## SrAlTcO<sub>6</sub> (space group F-43m)
DFT-r2SCAN results
average volume per atom: 12 Å³/atom